Calculated properties

| crystal | symmetry | system | functional | remark | result |
|---|---|---|---|---|---|
| amorphous SiO2 with 2.1 OSiMe3 and 2.1 OH per nm² | - | surface Si atom (bonded to O and 2 C, and to F of the adsorbate; 1.3 Å below the adsorbate-free surface's top heavy atom) beside reacted MoF6 (split into CH3F5Mo (with CH3 from the slab, with no bond to the surface) and F (on Si)), θ = 0.69 nm⁻² | PBEsol ΔSCF on r²SCAN+rVV10 geometries | its lab check passed, but had no case like this; one small patch, and a learned potential made the glass; the surface is metastable, as it has a lower form; other products may be lower | core-level Si 2p3/2 binding energy (from the vacuum level of the adsorbate-free surface, calibrated to one measured line) 106.96 eV; core-level Si 2p3/2 binding-energy shift (relative to the substrate's own line) -1.17 eV |
| HF-assisted Si-Ge hydrolysis step in aqueous etching of SiGe (modeled by the SiH2(GeH3)-GeH3 cluster) | - | with 3 extra water molecules treated explicitly, 1 mol L⁻¹ etchant, direct pathway involving no adduct | PBE0-D3(BJ)/SMD//B3LYP-D4 | this method missed its lab check | Gibbs energy of the reactant complex relative to the separated reactants (25 °C) 25.3 kJ/mol; Gibbs energy of the first transition state relative to the separated reactants (Si-O forms, Si-Ge breaks and H transfer, 25 °C) 122.5 kJ/mol; Gibbs energy of the intermediate relative to the separated reactants (with the bond broken and a new group on the center, 25 °C) 117.6 kJ/mol; Gibbs energy of the second transition state relative to the separated reactants (4 H transfers, 25 °C) 112.6 kJ/mol; Gibbs energy of the product complex relative to the separated reactants (25 °C) -7.5 kJ/mol |
| amorphous TiO2 surface with an OH density of 4.1 nm⁻² | - | H2O adsorbed on a full inhibitor layer of (dimethylamino)trimethylsilane (bound by SiMe3(NMe2) + H* → SiC3H9* + C2H7N; 3.4 per nm²), surface cell area 1.46 nm² | optB88-vdW//r²SCAN+rVV10 | r2SCAN+rVV10 missed its lab check on layers' densities and losses; one patch of a glass that a learned potential made | molecular adsorption energy (negative if bound) -0.45 eV |
| pristine Ru(0001) | - | Cl atom (in AlCl2; bonded to Al, and to Ru of the surface) of reacted AlCl3 (split into AlCl2 (on Ru) and Cl (on Ru)), θ = 0.99 nm⁻² | RPBE ΔSCF on r²SCAN+rVV10 geometries | not checked against measurements; other products may be lower | core-level Cl 2p3/2 binding-energy shift (relative to Cl bonded to Al in gaseous AlCl3, after adding the adsorbate-free surface's work function) -2.91 eV |
| reaction 12/7 Ni2Si(s) + Ni(CH2CHCH2)Cp(g) → 1/7 Ni31Si12(s) + 11/2 C(s) + 5/2 CH4(g) | - | - | optB88-vdW//rev-vdW-DF2 | this method missed its lab check, putting depositions too far uphill | electronic reaction energy -4.69 eV; reaction free energy with each gas at 1 bar (200 °C) -5.43 eV; reaction free energy with each gas at 1 bar (300 °C) -5.57 eV; reaction free energy with each gas at 1 bar (400 °C) -5.70 eV |
| aqueous-phase [Ru(S2O3)(H2O)5]+ | - | octahedral, doublet, ligand bound by 1 S; ligand, in any protonation state: thiosulfate | B3LYP-D4/C-PCM with no outer waters | - | O-H bond length of the most positive H 0.974 Å; zero-point energy 378.8 kJ/mol; coordination number of Ru 6 |
| the aqueous cleavage of the Ge-O bond of Ge(OH)F2-OGe(OH)3 (a cluster model of GeO2) by HCl | - | 3 further explicit waters, etchant at 1 mol/L, its parts already together, associative path | LC-ωPBE-D3(BJ)/SMD//B3LYP-D4 | this method missed its lab check | Gibbs energy of the third intermediate relative to the separated reactants (adduct, 25 °C) 1.6 kJ/mol; Gibbs energy of the fourth transition state relative to the separated reactants (Ge-O breaks, 25 °C) 10.6 kJ/mol; Gibbs energy of the product complex relative to the separated reactants (25 °C) -2.1 kJ/mol |
| bare Pt(111) | - | tetrakis(dimethylamido)hafnium adsorbed on a full inhibitor layer of trimethoxy(propyl)silane (bound by Si(nPr)(OMe)3 → SiC6H15O3* + ½ H2; 1.8 per nm²), 1.67 nm² cell | r²SCAN+rVV10 | not checked against measurements | molecular adsorption energy (negative if bound) -0.96 eV |
| α-aluminum(III) oxide | No. 167 | Cl(i) center | G₀W₀@r²SCAN + r²SCAN relaxation energies | a lower state may be missing; the guest may have taken a host atom's site; the host's gap may be too narrow; the carriers probably lie mostly on the host's atoms; not converged with the cell's size; not checked against measurements | transition level above valence band (+1/-1) 4.37 eV |
| amorphous indium gallium zinc oxide with an atomic ratio of In:Ga:Zn = 1:1:2 | - | O atom (bonded to 2 In and 2 Zn; 3.54 Å from the defect) at interstitial H (charge -1; as H on metal; nearest metals Zn at 1.7 Å, Zn at 1.7 Å, Zn at 2.7 Å, In at 2.9 Å and Zn at 3.0 Å) | r2SCAN | such values missed their lab check; a learned potential made the glass; usually not the lowest form at this charge | quadrupole coupling C_Q of ¹⁷O 4.36 MHz; field-gradient asymmetry η 0.49 |
| decomposition of surface-bound CCN to surface CN and a C adatom on Si-terminated tetragonal MoSi2(112) | - | - | RPBE//rev-vdW-DF2 | - | activation barrier from the adsorbed reactant 1.82 eV |
| glassy phosphosilicate network of composition Si32P4O74 with 0.125 P atoms per Si | - | reaction P-O + H2O → P-OH + H-O of one molecule with one P-O bond, for one 1.54 Å bond taken as typical, with O (linking 1 P and 1 Si at 157°) displaced from the attacked P (4-fold coordinated by O) | PBE0-D3(BJ) on r²SCAN+rVV10 geometries | barely checked against measurements; the glass is a bond-switching model; other bonds change too; probably about 0.2 eV too low, to judge by coupled cluster on molecules; the highest of 2 saddles; the H passes by way of another atom; includes the molecule's move from another atom, where it may react more easily; a higher saddle may lie on the way | activation barrier (from the molecule's lowest state beside the bond) 1.12 eV |